r2SCAN+U gives Li2TlCoO4 in I-42m a principal component of the electric field gradient at the lithium site of 0.137 ×10²¹ V/m², an asymmetry parameter of the electric field gradient at Li of 0.00, a Li quadrupolar coupling constant C_Q (absolute value) of 0.132 MHz, a highest nuclear quadrupole resonance frequency of lithium of 0.066 MHz, a principal component of the electric field gradient at the thallium site of 23.2 ×10²¹ V/m² and an asymmetry parameter of the electric field gradient at Tl of 0.00.

r2SCAN meta-GGA predicts that FeCoPt in Imm2 has a N(E_F) including spin-orbit coupling of 0.47 per eV per atom and a spin-orbit-corrected cohesive energy E_coh of 4.99 eV atom⁻¹.

r2SCAN meta-GGA predicts that YMg6Ti in P4/mmm has a principal component of the electric field gradient at the yttrium site of -2.63 ×10²¹ V/m², an asymmetry parameter of the electric field gradient at Y of 0.00, a principal component of the electric field gradient at the titanium site of -0.69 ×10²¹ V/m², an asymmetry parameter of the electric field gradient at Ti of 0.00, a Ti quadrupolar coupling constant C_Q (absolute value) of 4.15 MHz and a highest nuclear quadrupole resonance frequency of titanium of 0.889 MHz.

r2SCAN meta-GGA predicts that Y2Pd2Zn3 in C2/m has a principal component of the electric field gradient at the yttrium site of -3.59 ×10²¹ V/m², an asymmetry parameter of the electric field gradient at Y of 0.24, a principal component of the electric field gradient at the palladium site of 11.4 ×10²¹ V/m², an asymmetry parameter of the electric field gradient at Pd of 0.29, a Pd quadrupolar coupling constant C_Q (absolute value) of 182 MHz and a highest nuclear quadrupole resonance frequency of palladium of 53.7 MHz.

r2SCAN meta-GGA predicts that Mg3Pd2Al7 in R-3m has an absorption cross section per particle volume (C_abs/V) for a small sphere immersed in water, 400 to 700 nm of 9.8 μm²/μm³ and an absorption cross section per particle volume (C_abs/V) for a small sphere immersed in water, 700 to 1350 nm of 2.9 μm²/μm³.

r2SCAN+U gives Sr2YCu2NiO7 in Ima2 a maximum integrated spin magnetization within an atomic sphere of 1.83 μB, an average spin splitting in the highest 1 eV of occupied states of 0.020 eV, a mean spin-splitting energy over the first 1 eV of the unoccupied bands of 0.002 eV and a min E(other magnetic orders) − min E(altermagnetic orders) of 2.7 meV per magnetic atom.

r2SCAN+rVV10 gives AgAuSnSe4 in Imma a heat of formation of -0.17 eV atom⁻¹.

r2SCAN meta-GGA gives Zr9Nb4O3 in P6_3/mmc a Re(ε) at 633 nm of -1.9 and an imaginary part of the dielectric function at 633 nm of 28.